isotropic Eliashberg theory in r2SCAN gives orthorhombic TmPdAl [Pnma] a superconducting temperature by isotropic Eliashberg theory in r2SCAN, with any correction for spin-orbit coupling of 0.0 K.
isotropic Eliashberg theory in r2SCAN gives orthorhombic scandium(II) oxide (ScO) [Pmmn] a superconducting temperature by isotropic Eliashberg theory in r2SCAN, with any correction for spin-orbit coupling of 0.0 K.
isotropic Eliashberg theory in r2SCAN gives TiV2Mo3B4 [Amm2] a superconducting temperature by isotropic Eliashberg theory in r2SCAN, with any correction for spin-orbit coupling of 0.0 K.
isotropic Eliashberg theory in r2SCAN predicts that Nd3Mg4In4 [Immm] has a superconducting temperature by isotropic Eliashberg theory in r2SCAN, with any correction for spin-orbit coupling of 0.0 K.
isotropic Eliashberg theory in r2SCAN predicts that Ca3Pd4Ge4 [Immm] has a superconducting temperature by isotropic Eliashberg theory in r2SCAN, with any correction for spin-orbit coupling of 0.4 K.
isotropic Eliashberg theory in r2SCAN gives trigonal AgAl8 [P-3m1] (spin-orbit: if heavy) a superconducting temperature by isotropic Eliashberg theory in r2SCAN, with any correction for spin-orbit coupling of 0.0 K.
isotropic Eliashberg theory in r2SCAN predicts that orthorhombic Sc2CuSi3 [Fmmm] has a superconducting temperature by isotropic Eliashberg theory in r2SCAN, with any correction for spin-orbit coupling of 0.0 K.
Eliashberg theory (on r2SCAN's linear response, with PBEsol's spin-orbit correction) gives La2PtGe [Amm2] (spin-orbit: if heavy) a superconducting temperature by isotropic Eliashberg theory in r2SCAN, with any correction for spin-orbit coupling of 0.0 K, a superconducting temperature by anisotropic Eliashberg theory in r2SCAN, with any correction for spin-orbit coupling of 0.0 K, an electron-phonon coupling λ in r2SCAN, with any correction for spin-orbit coupling of 0.30, a logarithmic mean energy of the phonons that couple in r2SCAN, with any correction for spin-orbit coupling of 9.4 meV, a Sommerfeld coefficient γ in r2SCAN, with any correction for spin-orbit coupling of 4.62 mJ/(mol K²) and a product of λ and the phonons' mean square energy of 40.8 meV².